| Crystal | Symmetry | Case | Theory | Remark | Result |
|---|---|---|---|---|---|
| tetragonal PbSi4Ge5 | No. 119 | +2% biaxial strain in the (001) plane | GFN1-xTB (tight binding) | doubtful: the gap is so narrow that the bands may be crossed or inverted | calculated E_gap 0.1 eV |
| hexagonal Ba3SrNb2O9 | No. 194 | - | revPBE | - | reciprocal of the direction-averaged inverse hole effective mass 2.462 m₀ |
| monoclinic Mg10TlIn | No. 5 | - | PET-MAD-S 1.6 (machine-learned potential) | - | bulk modulus B0 40 GPa |
| RbLiS | P63/mmc | - | GGA-PBEsol | - | E_form -1.2 eV per atom |
| tetragonal RuIn3 | No. 136 | - | SevenNet-l3i5 (machine-learned potential) | - | cell volume per atom 23 Å³ per atom |
| Ga2AlAs3 | P3m1 | -1.6% biaxial strain in the (10-10) plane | PBE+D4 | - | strain energy Es 5.465 meV per atom; avg. in-plane stress (+ = tension) -2.447 GPa |
| monoclinic RuV2NbO8 | No. 12 | - | GGA-PBE | - | ρ_calc 5.524 g/cm³; avg. NN distance rNN 1.945 Å; lattice parameter a 9.416 Å; b lattice parameter 5.714 Å; unit-cell parameter c 4.737 Å; conventional-cell β 90.83 ° |
| Cu2InGaO4 | P-3m1 | - | revPBE | doubtful: the gap is so narrow that the bands may be inverted | electron band mass 0.44 m₀ |